Calculated properties

crystal; symmetry; method; remark; result; experimental value
Ca4Al6O12(O2); Fmm2; HSE06; -; "theoretical smallest valence-to-conduction band separation at the same k-point 4.97 eV; volumetric mass density 2.56 g/cc"; -
A-type neodymium oxide; -; HSE06; 4f levels left out; "theoretical smallest valence-to-conduction band separation at the same k-point 5.67 eV; theoretical electronic band gap Eg with SOC included 5.25 eV"; "band gap = 4.6 eV; Nd2O3 (C-form, Ia-3): optical gap = 4.0 eV (film, 298 K, UV absorption edge)"
trigonal HfGa₃Se₃S₂; P3m1; HSE06; -; "theoretical smallest valence-to-conduction band separation at the same k-point 1.80 eV; theoretical electronic band gap Eg with SOC included 1.11 eV"; -
monoclinic Gd₂LiSiB₃O₁₀; Pc; HSE06; -; theoretical smallest valence-to-conduction band separation at the same k-point 6.92 eV; -
VTeO4Cl; P21; HSE06; -; theoretical smallest valence-to-conduction band separation at the same k-point 3.10 eV; -
orthorhombic Ga₃Li₃As₄O₁₂; P2₁2₁2; HSE06; -; theoretical smallest valence-to-conduction band separation at the same k-point 5.05 eV; -
monoclinic Ti₂Se₃S₃; Pm; HSE06; -; "theoretical smallest valence-to-conduction band separation at the same k-point 1.08 eV; theoretical electronic band gap Eg with SOC included 0.88 eV"; -
hexagonal V₃AlO₉; P6̄c2; r2SCAN+U; -; theoretical smallest valence-to-conduction band separation at the same k-point 2.95 eV; -
monoclinic Sc₂Pr₂SrO₇; P2₁; HSE06; 4f levels left out; theoretical smallest valence-to-conduction band separation at the same k-point 5.64 eV; -
monoclinic Al₄Cd₅S₁₁; C2; HSE06; -; theoretical smallest valence-to-conduction band separation at the same k-point 3.24 eV; -
Cs2KYH4F2; I4/mmm; HSE06; -; "theoretical smallest valence-to-conduction band separation at the same k-point 3.78 eV; theoretical electronic band gap Eg with SOC included 3.78 eV"; -
monoclinic BiSb₃S₆; P2₁/m; r2SCAN+rVV10; -; theoretical smallest valence-to-conduction band separation at the same k-point 1.08 eV; -
TlLaW2O8; I-4; HSE06; -; "theoretical smallest valence-to-conduction band separation at the same k-point 3.82 eV; theoretical electronic band gap Eg with SOC included 3.60 eV"; -
tetragonal Pt₄Ti₃Sb₄; I4̄2m; HSE06; -; "theoretical smallest valence-to-conduction band separation at the same k-point 1.72 eV; theoretical electronic band gap Eg with SOC included 1.37 eV"; -
ReN2H; P3m1; HSE06; -; theoretical smallest valence-to-conduction band separation at the same k-point 2.66 eV; -
hexagonal WMgN₂; P6̄m2; HSE06; -; "theoretical smallest valence-to-conduction band separation at the same k-point 1.93 eV; theoretical electronic band gap Eg with SOC included 1.06 eV"; -